Q: What does r2SCAN+rVV10 give for a short-circuited TiN(111)/Hf0.5Zr0.5O2(001)/TiN(111) capacitor with a polar Pca2_1 film and Ti-terminated electrodes (8 cation planes thick, ordered alloy, rock-salt TiN strained to fit the film, abrupt single-domain model, polarization counted from cubic fluorite, with La in place of all the outermost cations and 1/2 O removed for each outermost cation at its top interface, polarized away from the top interface, planes counted from the interface that the polarization points away from) (remark: not checked against measurements; the film became distorted at an interface)?
A: The average atoms-in-molecules (AIM) charge per cation in cation layer 1 is 1.92 e, the average atoms-in-molecules (AIM) charge per cation in cation layer 2 is 2.64 e, the average atoms-in-molecules (AIM) charge per cation in cation layer 3 is 2.67 e, the average atoms-in-molecules (AIM) charge per cation in cation layer 4 is 2.67 e, the average atoms-in-molecules (AIM) charge per cation in cation layer 5 is 2.67 e and the average atoms-in-molecules (AIM) charge per cation in cation layer 6 is 2.64 e.

Q: What does r2SCAN ΔSCF on r2SCAN+rVV10 geometries give for an F atom (bonded to 3 La of the surface; F-surface La 2.51 to 2.62 Å; one of 2 alike) of reacted hexafluorobutadiene (split into 3 × F (on La) and C4F3 (on La and O)) on unfunctionalized (0001) face of hexagonal La2O3 (coverage = 0.83/nm2) (remark: its lab check passed, but had no case like this; other products may be lower; a little less sure, as it converged slowly)?
A: The F 1s binding energy (referenced to the vacuum level of the adsorbate-free surface, calibrated to one measured line) is 688.14 eV.

Q: What does optB88-vdW//rev-vdW-DF2 give for the surface reaction CH3CH2OH* → CH3CHOH* + H* over Ir(111) at a Me-amd coverage of 2.5 per nm² (1.61 nm² cell, Me-amd: N,N'-dimethylacetamidinate) (remark: the same calculation in rev-vdW-DF2 missed its lab check on clean surfaces' barriers; it binds differently on the clean surface; the clean surface's cell may differ in width)?
A: The ΔETS relative to the clean surface (gas-phase reference for both) is 0.10 eV.

Task: estimate the DFT-r2SCAN result for interstitial H at the perfect 60° dislocation in Si (#227) (Burgers vector 1/2⟨110⟩, line along ⟨110⟩, glide plane (111), core structure: glide set, with a 5/7 ring and its core atoms paired along the line, one defect per 15.4 Å of line).
Answer: nearest-neighbor distance of H in bulk, q = +1 1.59 Å and q_Löwdin(H), bulk, defect charge +1 -0.11 e

Q: What does HISS + one-dimensional multiphonon theory with HSE06 coupling give for a nearest-neighbor V_Zn–N_O pair in InGaZnO4 (#10) (cation-ordered structure, O site coordinated by 2 Ga + 2 Zn, average distance 2.03 Å, total magnetic moment 0 μB for q = -1 and 1 μB for q = -2, metastable configuration for q = -1) (remark: one charge is never the lowest (negative U); a lower electronic state was found; near or past the s-wave limit, so it only shows fast capture; such values missed their lab check badly, and real capture can be far faster)?
A: The direct multiphonon hole capture cross-section at 300 K, charge state -2 is 1.5e-13 cm².

Task: estimate the r2SCAN with HSE06 band edges result for Co_Ga in α-Ga2O3 (#167) (remark: such peaks were too low in GaN; this method missed its lab check on levels).
Answer: luminescence band maximum for radiative capture of an electron by the defect with charge +1 2.43 eV

Task: estimate the rev-vdW-DF2 result for the band of the antisymmetric Ru-C stretch of CH2 bonded to C and Ru (2 modes per cell) at the reacting site after the step Ru(dmbd)(CO)3 → Ru(dmbd)(CO)2* + CO* (dmbd = 2,3-dimethylbutadiene) on uncovered (110) face of molybdenum (A_cell = 1.1 nm²) (remark: such values missed their lab check in r2SCAN+rVV10; the product may have lower forms).
Answer: harmonic freq. (intensity-weighted avg.) 340 cm⁻¹

Task: estimate the optB88-vdW//rev-vdW-DF2 result for PF3(ads) on Rh(100) (lateral cell area: 1.16 nm²).
Answer: mean adsorption energy per adsorbate at 0.9 per nm² (negative values mean binding) -1.85 eV, mean adsorption energy per adsorbate at 1.7 per nm² (negative values mean binding) -1.87 eV, mean adsorption energy per adsorbate at 2.6 per nm² (negative values mean binding) -1.88 eV, mean adsorption energy per adsorbate at 3.4 per nm² (negative values mean binding) -1.89 eV, mean adsorption energy per adsorbate at 4.3 per nm² (negative values mean binding) -1.91 eV and mean adsorption energy per adsorbate at 5.2 per nm² (negative values mean binding) -1.77 eV

Q: What does ωB97M-V//r2SCAN+rVV10 give for the ligand transfer F* + BCl3 → Cl* + BFCl2, which hands Cl to a top Sc atom (originally bonded to 5 F; already with 1 Cl in place of as many F) on fivefold-coordinated site on ScF3(100) (A = 1.62 nm² per surface cell) (remark: r2SCAN+rVV10 missed its lab check on barriers; a higher saddle may lie on the way; a lower path may exist; other bonds change too; the barrier may be largely the molecule's release from another site; the saddle covers only part of the step; the saddle may be that of another motion)?
A: The forward activation barrier starting from the adsorbed reactant is 0.99 eV, the TS energy relative to separated reactants is -0.46 eV and the reverse barrier height referenced to an intermediate is 0.81 eV.

Task: estimate the LAK on r2SCAN geometries result for an O atom (bonded to 3 In and 1 Ga at 1.99 to 2.25 Å) in non-crystalline In-Ga oxide of metal composition In:Ga = 2:1 (defect-free, melt-quenched sample 4) (remark: such values missed their lab check; a learned potential made the glass).
Answer: electric quadrupole coupling constant C_Q of the O-17 nucleus 2.35 MHz

Task: estimate the r2SCAN on HSE06 geometries result for a nearest-neighbor V_C–P_Si pair in beta-SiC (3C polytype, charge 0, spin 1/2, about Cs symmetry, nucleus: Si with 3 C at 1.87 to 1.89 Å, with the most spin).
Answer: net spin within the atom's Voronoi cell 0.297 electrons

Q: What does CCSD(T)//ωB97X-D3(BJ) give for the gas-phase dissociation AsCl2(NHtBu) → AsCl2 + NHtBu (remark: not checked against measurements)?
A: The dissociation energy at 0 K is 2.88 eV.

Q: What does optB88-vdW//rev-vdW-DF2 give for NH3* dissociation to NH2* and H* on the Al/Co-terminated CoAl(110) surface at a preadsorbed I coverage of 3.3 nm⁻² (lateral cell area: 0.91 nm²) (remark: the same calculation in rev-vdW-DF2 missed its lab check on clean surfaces' barriers; any barrier to entering the layer is left out)?
A: The transition-state energy relative to the gas-phase reactant is -0.12 eV.

Task: estimate the r2SCAN molecular dynamics result for the recoil ejection of HF from the surface of rearranged form of amorphous HfO2 with F, then modified (added HF: 5.0 per nm²) (kick along the outward normal to the group HF as a whole, which has 1 F-Hf bond to the surface and whose F lies 2.49 Å below the highest atom, 1.19 nm² cell at 0 K) (remark: not checked against measurements; may be off, as the trajectory didn't conserve energy well; a learned potential made the glass; the threshold for a recoil of one of its atoms alone could be quite different).
Answer: min. recoil energy required for ejection 1.57 eV and recoil threshold in units of the frozen-atom removal energy 0.86

Q: What does HSE06 on r2SCAN+rVV10 geometries give for antipolar orthorhombic (Pbca) HfO2 with Se on 1.56% of the anion sites (Hf32O63Se periodic cell, no epitaxial constraint, relaxed lattice) (remark: not checked against measurements)?
A: The highest occupied electronic level measured from that of the polar Pca2_1 structure, with energies lined up at the anions is -0.04 eV and the conduction band edge relative to that of the polar Pca21 phase, with levels aligned at the anions is -0.19 eV.

Q: What does r2SCAN ΔSCF on r2SCAN+rVV10 geometries give for an N atom (in a molecule with no bond to the surface; bonded to H, N and C; accepting an H bond from O) of intact adsorbed tBuNHNH2 on (101) surface of α-cristobalite SiO2 with a single-silanol density of 4.9 nm⁻² (coverage = 0.61/nm2) (remark: not checked against measurements)?
A: The core-level N 1s binding-energy shift (relative to N bonded to H, N and C in gaseous tBuNHNH2) is 0.93 eV, the initial-state part of the N 1s shift (relative to N bonded to H, N and C in gaseous tBuNHNH2) is 1.79 eV and the final-state (screening) part of the N 1s shift (relative to N bonded to H, N and C in gaseous tBuNHNH2) is -0.86 eV.